ordered Cd0.5Hg0.5Se (space group P4/nmm, tetragonal), 4:4 superlattice; GGA-PBEsol; density of states N(E) averaged over approximately E_F ± 0.4 eV 0.383 states/eV per atom
LaRu2AsSi (space group I4mm, tetragonal); vdW-DF3-opt1; density of states N(E) averaged over approximately E_F ± 0.4 eV 0.444 states/eV per atom
HfTiZr2Ta4Ge4 (space group P4mm, tetragonal), 1:1 superlattice; r2SCAN meta-GGA; density of states N(E) averaged over approximately E_F ± 0.4 eV 0.487 states/eV per atom
BaSrFe2Co2P4 (space group C222, orthorhombic), 1:1 superlattice; r2SCAN meta-GGA; density of states N(E) averaged over approximately E_F ± 0.4 eV 0.434 states/eV per atom